First-principles data

The (111) facet of fcc Ag (12.0 Å thick layer) was studied in SCC-DFTB (tight binding), where its surface energy equals 1.08 J/m2. In experiments on Ag (Fm-3m), the mean surface energy is 1.14 J/m² (crystal-vapor).
Within PBE, the (010) facet of As2Ga3Sb (space group Imm2) (6.3 Å thick layer) is found to have a surface energy of 0.57 J/m2.
Within MACE-MPA-0 (machine-learned potential), the (10-10) surface of InAlO3 (space group P63/mmc) (11.3 Å film) is found to have a surface energy of 0.91 J/m2.
Within RPBE, the (001) surface of stishovite (SiO2) (space group P42/mnm) (4.0 Å film) (remark: doubtful: it includes the strain energy of another functional's geometry) is found to have a surface energy of 2.74 J/m2. Experimentally, SiO2 (amorphous) has a mean surface energy of 0.27 J/m² (surface enthalpy).
Within MACE-MPA-0 (machine-learned potential), the (010) facet of GeHfO4 (space group P21/m) (7.8 Å thick layer) is found to have a surface energy of 0.48 J/m2.
Within PBEsol, the (0001) surface of hcp Co (space group P63/mmc) (4.0 Å film) is found to have a surface energy of 2.48 J/m2. Measurements on Co (β (HCP), P63/mmc) find a mean surface energy of 2.1 J/m².
The (010) surface of Na2ZnHfO4 (space group C2/m) (6.3 Å film) was studied in PBEsol, where its surface energy equals 1.30 J/m2.
The (100) facet of In3P2Sb (space group I-4m2) (4.4 Å thick layer) was studied in PBE, where its surface energy equals 0.37 J/m2.
Within SevenNet-l3i5 (machine-learned potential), the (010) facet of MgO4Zn3 (space group Cm) (6.5 Å thick layer) is found to have a surface energy of 0.99 J/m2.
Within AM05, the (111) facet of fluorite-type CoSi2 (space group Fm-3m) (18.4 Å thick layer) (remark: doubtful: it includes the strain energy of another functional's geometry) is found to have a surface energy of 1.80 J/m2.
The (11-20) facet of CdHgSTe (space group R3m) (4.4 Å thick layer) was studied in PBEsol (remark: doubtful: it includes the strain energy of another functional's geometry), where its surface energy equals 0.23 J/m2.
The (11-20) facet of CGeSi2 (space group R3m) (6.7 Å thick layer) was studied in PET-MAD-S 1.6 (machine-learned potential), where its surface energy equals 0.71 J/m2.